Calculated properties

We ran r²SCAN+U on MnPtTiO₆ in P-31c and found that its occupation n_2p per O atom is 4.9 and its centre of gravity of the occupied O 2p states with respect to the top of the valence band is -3.60 eV.
We ran r2SCAN on Na2SnTeO6 in P21/c and found that its occupation n_5p per Te atom is 1.2, its centre of gravity of the occupied Te 5p states with respect to the top of the valence band is -5.36 eV, its occupation n_2p per O atom is 5.1 and its centre of gravity of the occupied O 2p states with respect to the top of the valence band is -1.99 eV.
We ran r2SCAN on LaIr in Pnma and found that its occupation n_5d per La atom is 2.1, its mean energy of the filled lanthanum 5d states measured from the Fermi level is -2.24 eV, its occupation n_4f per La atom is 0.2, its mean energy of the filled lanthanum 4f states measured from the Fermi level is -1.49 eV, its occupation n_5d per Ir atom is 8.1 and its mean energy of the filled iridium 5d states measured from the Fermi level is -1.95 eV.
When YPd₅Ga₂ in Immm is calculated with r2SCAN, the occupation n_4p per Ga atom is 2.1 and the mean energy of the filled gallium 4p states measured from the Fermi level is -3.53 eV.
When In₂PaTaO₈ in Cmmm is calculated with r2SCAN, the occupation n_5s per In atom is 0.5, the centre of gravity of the occupied In 5s states with respect to the top of the valence band is -5.01 eV, the occupation n_5p per In atom is 0.7, the centre of gravity of the occupied In 5p states with respect to the top of the valence band is -3.33 eV, the occupation n_6d per Pa atom is 1.5 and the centre of gravity of the occupied Pa 6d states with respect to the top of the valence band is -3.38 eV.
When Tl₂InSbBr₆ in R3 is calculated with r²SCAN+rVV10, the occupation n_5s per Sb atom is 1.9, the centre of gravity of the occupied Sb 5s states with respect to the top of the valence band is -8.44 eV, the occupation n_5p per Sb atom is 2.2, the occupation n_4p per Br atom is 5.3 and the centre of gravity of the occupied Br 4p states with respect to the top of the valence band is -2.71 eV.
When Sr2IrZn2 in C2/m is calculated with r2SCAN, the occupation n_5d per Ir atom is 8.8, the mean energy of the filled iridium 5d states measured from the Fermi level is -2.03 eV, the occupation n_3d per Zn atom is 10 and the mean energy of the filled zinc 3d states measured from the Fermi level is -7.27 eV.
When La₂RhCu₃ in Pmm2 is calculated with r2SCAN, the occupation n_5d per La atom is 2.2, the mean energy of the filled lanthanum 5d states measured from the Fermi level is -2.44 eV, the occupation n_4f per La atom is 0.2, the mean energy of the filled lanthanum 4f states measured from the Fermi level is -2.04 eV, the occupation n_4d per Rh atom is 8.5 and the mean energy of the filled rhodium 4d states measured from the Fermi level is -2.25 eV.
When SrLa₂SnC in P4/mmm is calculated with r2SCAN, the occupation n_5d per La atom is 2.0, the occupation n_4f per La atom is 0.2, the mean energy of the filled lanthanum 4f states measured from the Fermi level is -1.10 eV, the occupation n_5s per Sn atom is 1.5, the mean energy of the filled tin 5s states measured from the Fermi level is -6.68 eV and the occupation n_5p per Sn atom is 3.5.
We ran r2SCAN on Y₆C₃Cl₅ in C2/m and found that its occupation n_4d per Y atom is 1.8, its mean energy of the filled yttrium 4d states measured from the Fermi level is -3.38 eV, its occupation n_2p per C atom is 3.4, its mean energy of the filled carbon 2p states measured from the Fermi level is -2.05 eV, its occupation n_3p per Cl atom is 5.4 and its mean energy of the filled chlorine 3p states measured from the Fermi level is -5.93 eV.
We ran r2SCAN on ScPd₆Zn in P4/mmm and found that its occupation n_3d per Sc atom is 1.7, its mean energy of the filled scandium 3d states measured from the Fermi level is -2.56 eV, its occupation n_4d per Pd atom is 9.4, its mean energy of the filled palladium 4d states measured from the Fermi level is -2.65 eV, its occupation n_3d per Zn atom is 10 and its mean energy of the filled zinc 3d states measured from the Fermi level is -6.94 eV.
We ran r2SCAN on Sc₈Sn₂Te in C2/m and found that its occupation n_3d per Sc atom is 1.9, its mean energy of the filled scandium 3d states measured from the Fermi level is -1.15 eV, its occupation n_5s per Sn atom is 1.5, its mean energy of the filled tin 5s states measured from the Fermi level is -7.84 eV, its occupation n_5p per Sn atom is 3.4 and its mean energy of the filled tin 5p states measured from the Fermi level is -2.49 eV.